Relaxed structures from a DFT study of As on Ga's site at the Ga core of the 30° Shockley partial in GaP (F-43m)

They can include metastable forms and reference structures, such as a clean host or a free molecule. Learned potentials proposed many of the starting structures, and made any amorphous part.

The defect in the dipole's cell (AsGa287P288, charge +2), relaxed in r2SCAN:
576
Lattice="20.6184 -18.908 0.9328 19.5518 18.908 -0.8187 0 0 15.4207" pbc="T T T"
P 12.016 9.042 -0.343
Ga 27.62 9.829 -0.275
P 16.533 5.896 -0.175
Ga 25.431 6.679 -0.192
P 18.739 9.034 -0.157
P 25.41 9.032 -0.2
Ga 14.259 9.824 -0.228
Ga 20.965 9.816 -0.15
P 14.283 12.197 -0.205
P 21.067 2.742 -0.066
Ga 16.596 3.54 -0.11
Ga 23.277 3.536 -0.088
P 23.219 5.89 -0.144
Ga 18.762 6.675 -0.143
P 20.968 12.176 -0.117
Ga 16.529 12.97 -0.13
Ga 23.189 12.959 -0.144
P 23.211 15.318 -0.072
Ga 21.179 0.386 0.046
P 16.588 15.334 -0.046
Ga 18.833 16.134 -0.021
P 12.472 -0.444 0.141
Ga 14.628 0.395 0.053
Ga 25.829 -2.752 0.24
Ga 12.495 -2.809 0.278
P 28.171 -6.673 0.391
P 30.439 -3.456 0.406
Ga 10.317 -6.059 0.451
Ga 30.41 -5.855 0.486
P 10.347 -3.745 0.457
P 8.072 -6.741 0.571
Ga 5.864 -2.792 0.689
Ga 32.705 -2.707 0.832
P 5.905 -0.415 0.824
Ga 3.757 0.423 0.929
P 39.624 -0.404 1.053
Ga 37.422 0.402 1.115
P 4.06 2.771 1.157
Ga 6.331 3.54 1.221
P 32.863 -0.36 1.251
P 6.386 5.903 1.32
Ga 33.167 3.628 1.46
P 33.205 5.967 1.484
Ga 8.64 6.656 1.501
P 9.213 -0.604 1.617
P 10.986 2.695 1.625
P 30.964 2.881 1.633
Ga 28.759 6.721 1.611
P 28.749 9.066 1.626
Ga 10.894 9.85 1.56
Ga 13.213 3.528 1.733
P 13.162 5.89 1.658
P 26.558 5.905 1.724
Ga 15.399 6.677 1.737
P 15.384 9.042 1.713
Ga 24.298 9.814 1.737
P 17.723 2.747 1.841
P 24.401 2.747 1.84
Ga 26.599 3.551 1.796
P 19.883 5.889 1.792
Ga 22.103 6.674 1.785
P 22.078 9.031 1.773
Ga 17.62 9.821 1.767
P 17.635 12.184 1.8
P 24.295 12.17 1.766
Ga 19.867 12.969 1.82
P 28.9 -0.395 1.9
Ga 24.538 0.392 1.939
Ga 19.944 3.532 1.851
P 19.915 15.332 1.9
Ga 22.144 16.13 1.883
P 15.653 -0.401 2.034
P 22.33 -0.404 1.97
Ga 11.306 0.371 1.995
Ga 17.863 0.392 1.992
P 18.011 -16.14 2.124
Ga 20.24 -15.341 2.09
P 20.237 -3.543 2.107
Ga 15.78 -2.758 2.133
Ga 22.459 -2.761 2.111
P 20.298 -12.982 2.165
Ga 15.873 -12.171 2.226
Ga 22.532 -12.197 2.176
P 15.872 -9.82 2.246
P 22.552 -9.835 2.203
Ga 24.788 -9.057 2.248
Ga 18.095 -9.039 2.204
P 18.071 -6.683 2.188
P 24.78 -6.692 2.222
Ga 20.294 -5.901 2.173
P 13.575 -3.562 2.222
P 26.974 -3.541 2.204
Ga 29.2 -2.723 2.249
Ga 13.615 -5.92 2.263
Ga 27.014 -5.907 2.293
Ga 9.191 -2.892 2.309
Ga 30.944 0.626 2.267
P 29.28 -9.868 2.393
Ga 11.421 -9.073 2.372
P 11.407 -6.726 2.398
P 31.535 -6.672 2.446
Ga 6.958 -5.962 2.512
P 6.975 -3.611 2.563
Ga 7.212 0.388 2.632
Ga 33.787 -5.918 2.651
P 33.843 -3.552 2.736
Ga 36.108 -2.779 2.826
P 2.724 -0.408 2.859
Ga 0.527 0.405 2.914
P 36.335 -0.418 3.031
Ga 34.152 0.371 3.142
P 7.499 2.707 3.136
P 34.253 2.759 3.331
Ga 32.098 6.735 3.43
Ga 9.78 3.441 3.479
P 9.774 5.832 3.459
P 29.862 6.021 3.541
P 12.016 9.039 3.512
Ga 29.879 3.704 3.563
Ga 12.013 6.658 3.561
Ga 14.258 9.822 3.631
Ga 27.634 9.83 3.575
P 14.35 2.74 3.702
P 27.727 2.759 3.703
Ga 16.586 3.53 3.748
P 16.526 5.89 3.68
P 23.229 5.892 3.709
Ga 18.758 6.673 3.712
Ga 25.442 6.688 3.658
P 18.739 9.034 3.697
P 25.417 9.041 3.653
Ga 20.967 9.82 3.704
P 14.28 12.192 3.656
P 20.979 12.182 3.736
Ga 16.523 12.967 3.732
Ga 23.204 12.97 3.71
Ga 27.793 0.379 3.836
P 21.074 2.744 3.786
Ga 23.283 3.535 3.764
P 16.577 15.33 3.821
P 23.255 15.335 3.78
Ga 18.817 16.129 3.842
P 19.009 -0.401 3.91
P 25.607 -0.408 3.905
Ga 14.476 0.39 3.932
Ga 21.214 0.389 3.891
P 21.333 -16.138 4.011
Ga 23.574 -15.341 4.023
Ga 19.117 -2.758 4.026
P 12.232 -0.419 4.039
Ga 16.911 -15.339 4.069
P 16.967 -12.978 4.135
P 23.642 -12.981 4.106
Ga 19.192 -12.19 4.101
P 19.203 -9.83 4.128
Ga 21.431 -9.049 4.127
P 21.413 -6.688 4.109
Ga 16.958 -5.903 4.117
Ga 23.643 -5.912 4.134
P 23.588 -3.552 4.061
P 16.905 -3.547 4.057
Ga 12.442 -2.772 4.137
Ga 25.812 -2.76 4.095
Ga 25.886 -12.204 4.17
P 25.917 -9.836 4.188
Ga 14.764 -9.044 4.185
P 14.742 -6.693 4.176
P 28.172 -6.672 4.244
P 30.441 -3.45 4.241
P 12.549 -9.837 4.269
Ga 28.16 -9.054 4.294
Ga 10.262 -5.901 4.315
Ga 30.411 -5.844 4.334
P 10.223 -3.512 4.327
P 8.064 -6.725 4.425
Ga 5.935 -2.792 4.538
P 6.181 -0.424 4.634
Ga 32.73 -2.74 4.665
Ga 31.007 0.626 4.745
Ga 3.934 0.396 4.751
P 39.579 -0.409 4.934
Ga 37.387 0.403 5
P 4.089 2.758 5.002
P 33.053 -0.415 5.08
Ga 6.348 3.528 5.061
P 6.395 5.895 5.164
Ga 33.189 3.624 5.274
P 33.214 5.965 5.333
Ga 8.644 6.655 5.349
P 30.995 2.872 5.433
Ga 10.894 9.851 5.413
P 10.943 2.67 5.505
P 13.15 5.873 5.518
Ga 28.75 6.743 5.489
P 28.745 9.082 5.496
Ga 13.193 3.503 5.598
Ga 26.596 3.553 5.611
P 19.885 5.889 5.645
P 26.554 5.91 5.58
Ga 15.392 6.666 5.593
Ga 22.105 6.673 5.635
P 15.382 9.032 5.569
P 22.078 9.029 5.627
Ga 17.62 9.814 5.622
Ga 24.297 9.811 5.591
P 24.289 12.164 5.626
P 29.064 -0.345 5.735
P 17.728 2.747 5.691
P 24.398 2.748 5.698
Ga 19.948 3.532 5.702
P 17.639 12.178 5.653
Ga 19.871 12.967 5.672
P 19.924 15.33 5.747
Ga 22.152 16.135 5.725
P 15.674 -0.405 5.83
P 22.306 -0.406 5.847
Ga 17.878 0.392 5.812
Ga 24.503 0.391 5.817
Ga 20.231 -15.338 5.948
P 18.002 -16.139 5.98
P 20.296 -12.979 6.021
Ga 22.528 -12.19 6.033
P 18.069 -6.683 6.048
Ga 20.292 -5.903 6.031
P 13.578 -3.566 6.044
P 20.232 -3.545 5.97
Ga 15.782 -2.762 5.973
Ga 22.452 -2.763 5.969
Ga 11.176 0.362 6.044
Ga 15.877 -12.17 6.076
P 15.874 -9.818 6.105
P 22.552 -9.829 6.059
Ga 24.79 -9.051 6.104
Ga 18.095 -9.039 6.062
P 24.786 -6.685 6.076
Ga 13.62 -5.922 6.103
Ga 27.022 -5.895 6.142
P 26.993 -3.525 6.051
Ga 29.224 -2.687 6.081
P 29.281 -9.87 6.245
Ga 11.42 -9.071 6.194
P 11.41 -6.727 6.191
P 31.532 -6.671 6.298
Ga 6.952 -5.975 6.378
Ga 9.159 -2.889 6.377
Ga 33.783 -5.922 6.513
P 6.951 -3.628 6.456
P 33.831 -3.552 6.604
Ga 36.094 -2.772 6.691
P 2.759 -0.402 6.654
Ga 0.557 0.405 6.729
Ga 7.081 0.406 6.685
P 36.276 -0.406 6.928
Ga 34.085 0.434 7.022
P 7.461 2.735 7.013
P 9.155 -0.598 7.062
P 34.246 2.791 7.185
Ga 9.757 3.46 7.348
P 9.766 5.844 7.317
Ga 32.094 6.741 7.272
Ga 29.878 3.612 7.364
P 29.879 5.959 7.388
Ga 12.01 6.66 7.416
P 12.016 9.04 7.365
Ga 27.62 9.83 7.436
P 27.707 2.78 7.546
P 16.533 5.896 7.535
Ga 25.432 6.681 7.511
P 25.41 9.034 7.51
Ga 14.26 9.818 7.486
P 14.287 12.189 7.51
Ga 27.864 0.432 7.606
P 14.373 2.74 7.555
P 21.067 2.743 7.644
Ga 16.596 3.539 7.599
Ga 23.277 3.536 7.616
P 23.22 5.891 7.565
Ga 18.763 6.675 7.566
P 18.739 9.033 7.553
Ga 20.966 9.816 7.559
P 20.969 12.175 7.593
Ga 16.531 12.965 7.584
Ga 23.19 12.959 7.566
P 23.212 15.318 7.639
P 25.668 -0.397 7.736
P 16.593 15.329 7.667
Ga 18.837 16.131 7.694
P 18.968 -0.399 7.774
Ga 14.628 0.396 7.763
Ga 21.179 0.386 7.755
P 21.342 -16.139 7.857
Ga 16.919 -15.334 7.926
Ga 23.584 -15.344 7.867
P 16.887 -3.542 7.915
P 23.597 -3.545 7.914
Ga 19.103 -2.756 7.883
Ga 25.823 -2.754 7.936
P 12.473 -0.443 7.851
P 16.968 -12.976 7.99
P 23.646 -12.984 7.953
Ga 19.194 -12.189 7.958
Ga 25.891 -12.214 8.019
P 19.206 -9.829 7.984
P 25.917 -9.843 8.041
Ga 14.754 -9.041 8.04
Ga 21.435 -9.046 7.984
P 14.727 -6.687 8.034
P 21.419 -6.686 7.964
Ga 16.947 -5.9 7.974
Ga 23.649 -5.907 7.987
Ga 12.495 -2.808 7.989
P 12.53 -9.817 8.123
Ga 28.16 -9.061 8.147
P 28.167 -6.678 8.098
P 30.421 -3.461 8.093
Ga 10.317 -6.058 8.162
Ga 30.406 -5.858 8.189
P 10.348 -3.745 8.168
P 8.072 -6.739 8.283
Ga 5.865 -2.793 8.399
Ga 32.686 -2.75 8.521
P 5.905 -0.415 8.535
Ga 3.758 0.423 8.641
P 39.633 -0.407 8.778
Ga 37.433 0.401 8.834
P 32.896 -0.383 8.934
P 4.06 2.771 8.867
Ga 6.331 3.539 8.931
P 6.386 5.902 9.031
Ga 33.2 3.631 9.135
P 33.208 5.968 9.183
Ga 8.64 6.655 9.211
P 9.214 -0.604 9.326
P 10.986 2.695 9.336
P 30.972 2.924 9.324
Ga 28.754 6.733 9.32
P 28.746 9.074 9.345
Ga 10.895 9.845 9.268
Ga 13.213 3.527 9.443
P 13.162 5.89 9.368
P 26.555 5.912 9.434
Ga 15.4 6.675 9.448
P 15.386 9.039 9.426
Ga 24.297 9.815 9.447
P 24.398 2.75 9.549
Ga 26.591 3.56 9.472
P 19.882 5.889 9.502
Ga 22.102 6.674 9.493
P 22.078 9.031 9.483
Ga 17.622 9.818 9.479
P 17.638 12.181 9.512
P 24.295 12.17 9.476
Ga 19.87 12.967 9.531
P 28.887 -0.407 9.608
Ga 24.528 0.395 9.643
Ga 30.924 0.64 9.618
P 17.722 2.747 9.551
Ga 19.943 3.532 9.559
P 19.919 15.329 9.612
Ga 22.147 16.129 9.595
P 15.651 -0.401 9.744
P 22.325 -0.404 9.686
Ga 11.306 0.371 9.705
Ga 17.861 0.392 9.702
P 18.017 -16.141 9.83
Ga 20.246 -15.341 9.8
P 20.237 -3.543 9.819
Ga 15.78 -2.758 9.844
Ga 22.458 -2.761 9.821
P 20.3 -12.981 9.875
Ga 15.878 -12.17 9.928
Ga 22.534 -12.197 9.886
P 22.553 -9.834 9.914
Ga 18.096 -9.039 9.913
P 18.071 -6.683 9.898
P 24.78 -6.691 9.931
Ga 20.295 -5.901 9.883
P 13.574 -3.562 9.933
P 26.971 -3.541 9.908
Ga 29.203 -2.746 9.946
P 15.873 -9.82 9.955
Ga 24.789 -9.057 9.957
Ga 13.615 -5.919 9.974
Ga 27.015 -5.91 9.998
Ga 9.191 -2.891 10.019
P 29.28 -9.869 10.103
Ga 11.42 -9.07 10.081
P 11.407 -6.724 10.111
P 31.536 -6.676 10.15
Ga 6.958 -5.961 10.223
P 6.975 -3.611 10.274
Ga 7.214 0.388 10.342
Ga 33.786 -5.926 10.361
P 33.838 -3.548 10.44
Ga 36.11 -2.788 10.535
P 2.729 -0.409 10.574
Ga 0.534 0.405 10.631
P 36.312 -0.421 10.752
Ga 34.141 0.401 10.831
P 7.5 2.707 10.846
P 34.266 2.77 11.024
Ga 32.105 6.73 11.13
Ga 9.78 3.44 11.189
Ga 29.849 3.706 11.242
P 9.775 5.832 11.17
P 12.016 9.039 11.223
P 29.865 6.018 11.253
Ga 12.013 6.657 11.272
Ga 14.258 9.821 11.342
Ga 27.631 9.835 11.289
P 14.35 2.74 11.413
P 27.706 2.779 11.405
P 16.527 5.889 11.392
P 23.225 5.894 11.419
Ga 18.758 6.672 11.423
Ga 25.436 6.691 11.367
P 18.74 9.033 11.408
P 25.415 9.043 11.365
Ga 20.968 9.819 11.415
P 14.28 12.194 11.367
P 20.98 12.181 11.447
Ga 16.525 12.965 11.442
Ga 23.205 12.969 11.421
Ga 27.769 0.417 11.509
P 21.071 2.745 11.496
Ga 16.586 3.529 11.459
Ga 23.278 3.538 11.471
P 16.577 15.33 11.531
P 23.257 15.334 11.491
P 19.005 -0.402 11.622
P 25.607 -0.407 11.615
Ga 14.475 0.39 11.642
Ga 21.208 0.39 11.603
Ga 18.819 16.129 11.552
P 21.335 -16.137 11.723
Ga 23.577 -15.341 11.735
Ga 19.116 -2.759 11.737
P 12.232 -0.419 11.75
Ga 16.937 -15.334 11.774
P 16.967 -12.977 11.843
P 23.643 -12.98 11.817
Ga 19.195 -12.188 11.811
P 19.204 -9.829 11.839
Ga 21.434 -9.047 11.838
P 21.416 -6.686 11.82
Ga 16.957 -5.905 11.827
Ga 23.647 -5.909 11.845
P 16.904 -3.549 11.768
P 23.593 -3.548 11.773
Ga 12.441 -2.772 11.848
Ga 25.819 -2.76 11.802
Ga 25.887 -12.203 11.881
P 25.917 -9.835 11.899
Ga 14.764 -9.047 11.894
P 14.741 -6.696 11.886
P 30.432 -3.469 11.944
P 12.549 -9.842 11.978
Ga 28.16 -9.057 12.005
P 28.171 -6.673 11.953
Ga 10.262 -5.901 12.026
Ga 30.415 -5.873 12.045
P 10.223 -3.511 12.038
P 8.063 -6.721 12.138
Ga 5.937 -2.791 12.248
P 6.185 -0.424 12.345
Ga 32.699 -2.776 12.363
As 30.962 0.651 12.399
Ga 3.94 0.396 12.463
P 39.569 -0.408 12.643
Ga 37.377 0.41 12.715
P 4.091 2.758 12.713
P 32.994 -0.379 12.801
Ga 6.35 3.528 12.771
P 6.396 5.896 12.874
Ga 33.238 3.609 12.98
P 33.2 5.949 13.043
P 30.994 2.869 13.129
Ga 8.646 6.656 13.06
Ga 10.896 9.849 13.125
P 10.943 2.67 13.216
P 13.15 5.873 13.229
Ga 28.747 6.739 13.202
P 28.745 9.077 13.206
Ga 13.193 3.504 13.308
Ga 26.582 3.562 13.33
P 26.55 5.913 13.29
Ga 15.392 6.666 13.303
Ga 22.104 6.673 13.347
P 15.382 9.033 13.279
P 22.077 9.029 13.339
Ga 17.62 9.814 13.332
Ga 24.295 9.81 13.304
P 24.289 12.164 13.337
P 29.056 -0.337 13.416
P 17.728 2.747 13.403
P 24.39 2.75 13.406
Ga 19.947 3.532 13.414
P 19.884 5.889 13.356
P 17.639 12.178 13.364
Ga 19.871 12.967 13.382
Ga 22.153 16.135 13.434
P 15.673 -0.406 13.541
Ga 17.876 0.392 13.523
Ga 24.499 0.395 13.529
P 19.924 15.33 13.457
P 22.304 -0.407 13.555
P 18.003 -16.135 13.694
Ga 20.236 -15.336 13.66
P 20.297 -12.976 13.732
Ga 22.531 -12.186 13.743
Ga 20.291 -5.905 13.742
P 20.233 -3.546 13.68
Ga 15.781 -2.763 13.683
Ga 22.453 -2.763 13.681
Ga 15.875 -12.181 13.787
P 15.868 -9.828 13.815
P 22.557 -9.824 13.769
Ga 18.092 -9.044 13.772
Ga 24.796 -9.043 13.815
P 18.067 -6.686 13.759
P 24.796 -6.673 13.787
Ga 13.619 -5.924 13.814
P 13.577 -3.567 13.755
P 27.01 -3.498 13.765
Ga 29.271 -2.729 13.819
Ga 11.176 0.362 13.755
Ga 11.42 -9.075 13.905
P 11.409 -6.73 13.901
Ga 27.037 -5.885 13.857
P 29.282 -9.869 13.956
P 31.533 -6.673 14.013
Ga 6.951 -5.973 14.09
Ga 9.158 -2.889 14.088
Ga 33.781 -5.91 14.218
P 6.951 -3.627 14.167
P 33.821 -3.528 14.313
Ga 36.092 -2.768 14.397
P 2.759 -0.402 14.361
Ga 0.557 0.406 14.435
Ga 7.082 0.407 14.396
P 36.23 -0.397 14.619
P 7.462 2.735 14.723
P 9.156 -0.598 14.774
Ga 34.042 0.464 14.816
P 34.24 2.81 14.919
P 9.767 5.845 15.028
Ga 32.096 6.732 14.996
Ga 9.757 3.461 15.059
P 29.885 5.933 15.082
Ga 12.01 6.661 15.128
Ga 29.867 3.58 15.154
P 14.373 2.74 15.266
P 27.691 2.783 15.259
P 25.678 -0.397 15.431
Ga 27.875 0.45 15.391
P 18.968 -0.4 15.484
P 21.342 -16.138 15.569
Ga 16.922 -15.329 15.643
Ga 23.585 -15.343 15.577
P 16.887 -3.544 15.625
P 23.602 -3.542 15.624
Ga 19.103 -2.757 15.594
P 16.965 -12.973 15.704
P 23.646 -12.982 15.664
Ga 19.193 -12.187 15.669
Ga 25.892 -12.212 15.729
P 19.206 -9.828 15.695
Ga 21.435 -9.045 15.694
P 14.726 -6.691 15.743
P 21.421 -6.685 15.674
Ga 16.945 -5.902 15.684
Ga 23.652 -5.905 15.699
P 12.529 -9.825 15.832
P 25.919 -9.84 15.752
Ga 14.752 -9.046 15.752
Ga 28.161 -9.058 15.858
